compound  symmetry  system  method  remark  result  observed
tetragonal Ba2SrMg(110) surface  P4mm, #99  film thickness 6.0 Å  DFT (LDA)  -  density of electronic states g(E) within roughly 0.2 eV on either side of the Fermi level 0.874 states/eV per atom  -
wurtzite-stannite Cu2ZnGeS4  Pmn21, #31  Se_S center (site 2 of 3), site fraction 1/16  DD-RSH-CAM  -  computed maximum gap around the Fermi energy 2.256 eV; computed E_LUMO − E_HOMO 2.256 eV  undoped Cu2ZnGeS4 (orthorhombic, Pmn21): band gap = 2.1 eV
monoclinic ScIrO4(001) surface  P21/c, #14  film thickness 7.0 Å  DFT-PBEsol  -  specific surface energy 1.31 J/m2  -
trigonal Hf5VC2N4  P3m1, #156  neutral N_C center (next to 3 Hf and 3 V), pure-element reservoirs, 48-atom supercell  DFT-PBEsol  doubtful: the cells may differ in a second way, such as a distortion that only some of them made, so their differences needn't come from the stated change  E_form -1.71 eV  -
CuSn2  Pnma  (001) surface, 17.6 Å film  DFT-r2SCAN  -  E_vac − E_F 4.50 eV  -
trigonal Hf2ZrNbS8  P-3m1, #164  -  rev-vdW-DF2  -  density of electronic states g(E) within roughly 0.4 eV on either side of the Fermi level 0.232 states/eV per atom  -
tetragonal FeRh3Al2(101) surface  P4/mmm, #123  film thickness 5.6 Å  DFT-PBEsol  -  E_vac − E_F 4.32 eV  -
Sc2Pt2Ga  -  (100) slab, film thickness ~8 Å, plane indexed on the ordered lattice  HSE12s+SOC  -  computed energy band gap 0.00 eV  -
tetragonal V2MoRu  P4/mmm, #123  -  DFT-HSE06  -  density of electronic states g(E) within roughly 0.4 eV on either side of the Fermi level 0.374 states/eV per atom  -
SrBiAsO5  P-1  Cl substituting for O (site 5 of 5), 1 in 30  mBJ  -  net μ_spin per cell 1 Bohr magnetons; max. atomic spin moment m_s 0.326 Bohr magnetons  -
orthorhombic Sc2BiS  Pmmn, #59  -  DFT-r2SCAN  -  computed energy band gap 0.00 eV  -
orthorhombic ordered PbSe0.6Te0.4  Immm, #71  neutral Pb_Se center (site 1 of 2), pure-element reservoirs, 30-atom supercell  DFT-PBEsol  -  E_form 2.53 eV  -
orthorhombic ordered In0.75Ga0.25As  Amm2, #38  Ge_Ga center, site fraction 1/4  DFT (LDA)  doubtful: it includes the strain energy of another functional's geometry  ΔE_sub 1.02 eV  -
orthorhombic NbCoAs(010) surface  Pnma, #62  film thickness 7.4 Å  DFT-r2SCAN  -  specific surface energy 2.11 J/m2  -
tetragonal CaCu8As4(101) surface  I4/m, #87  film thickness 3.6 Å  DFT-HSE06  -  computed energy band gap 0.00 eV  -
tetragonal Ni2Cu(001) surface  I41/amd, #141  film thickness 10.5 Å  DFT-r2SCAN  -  magnetization M 0.40 Bohr magnetons per atom  -